Simulation summary

crystal, space group, system, functional, remark, result
"WSe₂ stack of 6 layers with layer stacking AbA BcB CaC AbA CaC AbA, sites lettered from the bottom", -, "stacking written from the bottom layer up, anion sites capitalized", HSE06 on r2SCAN+rVV10 geometries, not checked against measurements, valence band maximum relative to the vacuum above (at Γ) -5.259 eV; share of the valence band maximum on layer 1 from the bottom 1 %; share of the valence band maximum on layer 2 from the bottom 7 %; share of the valence band maximum on layer 3 from the bottom 24 %; share of the valence band maximum on layer 4 from the bottom 39 %; share of the valence band maximum on layer 5 from the bottom 24 %
a free-standing (100) film of 6 cation layers cut from polar orthorhombic (Pca21) ZrO2, -, "polar axis c, 1×2 cell, bare, doped with 2 Nd for Zr and 1 O vacancy per 51 Å² cell, dopants in the middle layers", r2SCAN+rVV10, not checked against measurements; the doped film is only metastable, "mean change on doping in the bond vectors of cation layer 1 (counted from the surface, mean of both faces) 0.12 Å; mean change on doping in the bond vectors of cation layer 2 (counted from the surface, mean of both faces) 0.29 Å; mean change on doping in the bond vectors of cation layer 3 (counted from the surface, mean of both faces) 0.34 Å"
C-doped 2H-WSe₂ (P63/mmc) with 2.08% of Se sites substituted (6.7×10²⁰ cm⁻³), -, "layered bulk crystal, periodic neutral dopants, pristine r2SCAN+rVV10 cell, no SOC", r2SCAN on r2SCAN+rVV10 geometries, not checked against measurements, shift on doping of the lowest level into which the conduction band edge splits -0.570 eV; spectral weight of the lowest level into which the conduction band edge splits 8 %; shift on doping of the second-lowest level into which the conduction band edge splits 0.050 eV; spectral weight of the second-lowest level into which the conduction band edge splits 80 %
a shorted capacitor of polar (Pca21) HfO2 (111) between Ru(0001) electrodes, -, "6 cation planes thick, hcp Ru strained to fit the film, abrupt single-domain model, polarization counted from cubic fluorite, with 1/2 O removed and 1/2 N added for each outermost cation at its top interface, polarized toward the top interface, at the interface that the polarization points away from", r2SCAN+rVV10, not checked against measurements, distance from the film's outermost cations to the electrode's first plane 2.89 Å; buckling of the electrode's first plane 0.14 Å; Bader charge of the nearer half of the electrode 1.17 e/nm²; mean Bader charge of the film's outermost O -1.24 e; greatest height of the film's O beyond its outermost cations 0.97 Å
clean Ir(111) surface, -, "band of the Ir-C stretch of CH3 bonded to Ir (one mode per cell) at the reacting site before the step Me* → CH2* + H* (earlier: Me is adsorbed alone), in-plane cell area of 1.0 nm²", GGA-PBEsol, such values missed their lab check in r2SCAN+rVV10, harmonic wavenumber 510 cm-1
AlAs (F-43m) with 6.25% of the Al atoms replaced by Sn (1.4×10²¹ cm⁻³), -, "periodically repeated neutral dopants, lattice constants fixed at the undoped r2SCAN values", r²SCAN, the same calculation in HSE06 missed its lab check, change from spin-orbit coupling in the optical effective mass (undoped host with as many electrons in rigid bands) 0.0 %
"Ge-H cleavage, Ge(SiH₃)₃-H cluster for SiGe, OH⁻ with N(CH₃)₄⁺, aqueous", -, "microsolvated by 3 additional H2O, c(preassociated etchant) = 1 mol/L, direct path without an adduct", PBE0-D3(BJ)/SMD//B3LYP-D4, "this method missed its lab check; no saddle was found, so a constrained structure stands in for it", "Gibbs energy of the first transition state relative to the separated reactants (Ge-O forms and Ge-H breaks, 25 °C) 121.8 kJ/mol"
the gas-phase ligand exchange Ir(EtCp)(CO)2 + Al(CH3)3 → Ir(CH3)(CO)2 + Al(EtCp)(CH3)2, -, -, transition-state theory with Eckart tunneling on PBE0-D3(BJ)//ωB97X-D3(BJ), not checked against measurements, "log10 of the rate constant in cm³ molecule⁻¹ s⁻¹ (100 °C, high-pressure limit) -31.9; log10 of the rate constant in cm³ molecule⁻¹ s⁻¹ (200 °C, high-pressure limit) -27.7; log10 of the rate constant in cm³ molecule⁻¹ s⁻¹ (300 °C, high-pressure limit) -25.6; log10 of the rate constant in cm³ molecule⁻¹ s⁻¹ (400 °C, high-pressure limit) -24.1"
Na on Cu's site in amorphous Cu50Zr50, -, mean over sites, r²SCAN, not checked against measurements; a learned potential made the glass; some hops differ from the host atom's; only 1 site gave a value; sites were chosen for an easy hop of the host's atom, binding energy to a neighbouring Cu vacancy (positive if they attract) 0.22 eV
"aqueous cleavage of the Si-O bond of SiF-O at a corner of the cube Si8O12, whose other corners bear H (a cluster model of SiO2) by OH⁻", -, "1 M etchant, 3 more waters treated explicitly, associative channel", ωB97M-V/SMD//B3LYP-D4, this method missed its lab check, electronic energy of the reactant complex relative to the separated reactants -23.4 kJ/mol; electronic energy of the first transition state relative to the separated reactants (Si-O forms) -13.0 kJ/mol; electronic energy of the intermediate relative to the separated reactants (adduct) -115.2 kJ/mol; electronic energy of the second transition state relative to the separated reactants (Si-O breaks) -73.0 kJ/mol; electronic energy of the product complex relative to the separated reactants -103.3 kJ/mol
molybdenum mononitride, Pnma, "sulfur trapped by the molybdenum vacancy, 5 Mo and 4 N around the S atom, N of the host moved out of lattice position", r²SCAN, -, Bader charge of S -0.87 e; Bader volume of S 15.1 Å³
Si(110):H (1 H per top Si), -, "etch step (*Si)(*SiH)2Si• + C2F6(g) → (*Si)(*SiH)2SiF + CF3(CF2)(g) (the dangling bond taking F from C2F6), simulation cell of 1.25 nm²", transition-state theory on r2SCAN+rVV10, this method missed its lab check on barriers; semilocal DFT tends to lower or remove radicals' barriers, "log10 of the rate of crossing the barrier in s⁻¹ (from the gas at 1 Torr, per free site, 25 °C) -13.1; log10 of the rate of crossing the barrier in s⁻¹ (from the gas at 1 Torr, per free site, 250 °C) -6.4; log10 of the rate of crossing the barrier in s⁻¹ (from the gas at 1 Torr, per free site, 600 °C) -2.7; log10 of the rate constant of crossing the barrier in s⁻¹ (from the adsorbed state, 25 °C) -4.4; log10 of the rate constant of crossing the barrier in s⁻¹ (from the adsorbed state, 250 °C) 3.1"